First-principles data

At the HSE06 ΔSCF on r²SCAN+rVV10 geometries level, a surface Ga atom (bonded to 3 N, and to O of the adsorbate; level with the adsorbate-free surface's top heavy atom; Ga-N 1.87 to 1.95 Å, Ga-adsorbate O 2.16 Å) beside intact adsorbed CO2 on bare GaN(10-10) (coverage 1.01 per nm²) (remark: its lab check passed, but had no case like this) shows a Ga 2p3/2 BE shift from the substrate signal of 0.62 eV. At the PBEsol ΔSCF on r²SCAN+rVV10 geometries level, a surface Ga atom (bonded to 4 O; 1.8 Å below the adsorbate-free surface's top heavy atom) beside reacted Si2Cl6 (split into Cl4Si2 (on O) and 2 × Cl (on Ga)) on pristine β-Ga2O3(010) (adsorbed at an areal density of 0.73/nm²) (remark: its lab check passed, but had no case like this; the surface is metastable, as it has a lower form; other products may be lower) shows a Ga 2p3/2 BE shift from the substrate signal of 0.80 eV.